The (110) surface plane of RhPtNi<sub>2</sub> (space group P4mm) (3.8 Å film) was studied in PBEsol, where its ⟨d<sub>NN</sub>⟩ equals 2.395 Å, its slab thickness between the outermost nuclei equals 1.901 Å and its minimum atomic pair distance r<sub>min</sub> equals 2.319 Å.

Within MACE-MPA-0 (machine-learned potential), a neutral Cd-on-Te antisite (next to 4 Zn) in ordered Cd<sub>0.25</sub>Zn<sub>0.75</sub>Te (space group P-4m2) (32-atom cell, from the pure elements) is found to have an energy of formation of 2.53 eV.

Within rev-vdW-DF2, the (010) surface plane of ordered AlAs<sub>0.4</sub>Sb<sub>0.6</sub> (space group Cm) (6.3 Å film) is found to have an ionization potential (IP) of 5.29 eV.

A neutral interstitial He atom in SrMg<sub>2</sub>Zn<sub>9</sub> (space group C2/m) (36-atom cell) was studied in HSE06, where its DOS within ~0.4 eV of E<sub>F</sub> equals 0.250 states/eV per atom.

Within r2SCAN, a neutral vacancy on the Cu sublattice (site 2 of 3) in Sr<sub>2</sub>Cu<sub>4</sub>GeP<sub>3</sub> (space group P-4m2) (40-atom cell) is found to have an average nearest-neighbor outward relaxation at the defect site of 0.049 Å and a largest displacement magnitude among host-lattice atoms of 0.104 Å.

Within r2SCAN, a neutral vacancy on the O sublattice (next to 1 Al and 1 Zr) in Sr<sub>3</sub>ZrAl<sub>2</sub>O<sub>9</sub> (space group P-3m1) (45-atom cell, from the pure elements) is found to have an energy of formation of -0.01 eV.

HfSe<sub>5</sub> (space group Cmcm) was studied in LDA, where its formation enthalpy equals -0.69 eV atom⁻¹.

CuGeAsTe (space group R3m) was studied in r²SCAN-L, where its DOS within ~0.4 eV of E<sub>F</sub> equals 0.293 states/eV per atom.

Within PBEsol+SOC, TaV<sub>5</sub> (space group P2/m) is found to have a DOS within ~0.4 eV of E<sub>F</sub> of 1.558 states/eV per atom.

SrTiB4 (space group Cmmm) was studied in r2SCAN, where its a equals 3.129 Å, its length of lattice vector b equals 5.425 Å, its lattice parameter c equals 7.724 Å, its crystal density equals 4.526 g/cm³, its ⟨d<sub>NN</sub>⟩ equals 2.090 Å and its mean Ti–neighbor distance (12 nearest neighbors) equals 2.388 Å.

Within r2SCAN, a neutral Al vacancy (site 1 of 3) in CoPtNi3Al3 (space group P4mm) (32-atom cell, from the pure elements) is found to have an energy of formation of 2.47 eV.

Within r2SCAN, HfZr<sub>2</sub>Cu (space group P4/mmm) is found to have a formation enthalpy of -0.09 eV atom⁻¹.

Within PBEsol, a neutral vacancy on the As sublattice (site 2 of 3) in Ga<sub>6</sub>As<sub>5</sub>Sb (space group Pmm2) (24-atom cell) (remark: doubtful: the moment doesn't fit the electron count, so bands are partly filled on this k-mesh) is found to have a total spin magnetic moment of the cell of 0.667 μ_B and a max. atomic spin moment m<sub>s</sub> of 0.063 μ_B.

Within HSE06, the (110) surface of half-Heusler LiZnAs (space group F-43m) (4.2 Å film) is found to have a CBM depth below vacuum of 2.45 eV.

Within OFR2, Ti incorporated on the vanadium sublattice in L12 VIr<sub>3</sub> (1 in 8) is found to have a DOS within ~0.4 eV of E<sub>F</sub> of 0.592 states/eV per atom.

Ag incorporated on the Cu sublattice in BaCuBi (space group P-6m2) (1 in 8) was studied in r²SCAN+SOC, where its DOS within ~0.4 eV of E<sub>F</sub> equals 0.287 states/eV per atom.